Ca1 La2 Si2 (P4/mbm, No. 127), point defect B_{i}[0], supercell size: 30 atoms by PBEsol → DOS near EF (about ±0.4 eV) 0.550 states/eV per atom
Pt5Pd3 (R-3m), neutral Pt vacancy (site 1 of 3), 32-atom cell, Pd-rich by vdW-DF-C09 (remark: doubtful: it includes the strain energy of another functional's geometry) → formation enthalpy 1.8 eV
BaAgAl2 (C2/m) by PBEsol → bulk modulus B 46 GPa
Ra2Si (Fm-3m), (311) surface, 9.7 Å film by PBEsol → work function Φ 2.1 eV
Al1 La2 Si1, (110)-oriented slab, ~10 Å thick, indexed on the ordered crystal's axes by SG4 → work function Φ 2.7 eV
Au1 F2 (Cmce, No. 64) by r2SCAN+D4 → average volume per atom 15 Å³/atom
Hf1 Zr2 (P6/mmm, No. 191), (10-10) face, 8.6 Å thick by HSE06 → DOS near EF (about ±0.2 eV) 0.888 states/eV per atom
Mg1 O2 Zn1 (P4/nmm, No. 129), point defect Cu_{Zn}, 1-in-8 replacement by r2SCAN → a-axis length 3.003 Å, lattice parameter c 8.445 Å, mean dopant–neighbour distance over the 6 closest atoms 2.124 Å, atomic volume change ΔΩ/Ω0 -0.020 %
CaMg4Au2 (P42/mnm), (001) surface, 6.7 Å film by PBEsol → specific surface energy 1.0 J m-2
H2 S2 Sr1 (P-3m1, No. 164), two-dimensional (2D) nanosheet, number of layers: 1 by HSEsol → ionization energy 6.0 eV
Ta2Co2Al (P4/mbm) by r2SCAN → DOS near EF (about ±0.4 eV) 0.562 states/eV per atom
Ru1 Zr5 (P4/mmm, No. 123), point defect Ti_{Zr} (site 3 of 3), 1-in-20 replacement by r2SCAN → energy of substitution 0.2 eV
Ba1 Ca1 In1 Zn1 (F-43m, No. 216) by r2SCAN-L → DOS near EF (about ±0.4 eV) 0.760 states/eV per atom
Hf2Mn3Ga (P63/mmc), (10-10) surface, 12.7 Å film by PBEsol → specific surface energy 2.8 J m-2
L12 TiRh3, (111) face, 6.6 Å thick by HSE06 → theoretical band gap 0.0 eV [lab value: bulk TiRh3 (Pm-3m): band gap 0 eV (a metal, no gap)]
KMgH9C2O10 (P-1), neutral Li interstitial, 46-atom cell by r2SCAN → total spin moment per cell 1 μB, maximum site-projected spin moment 0.277 μB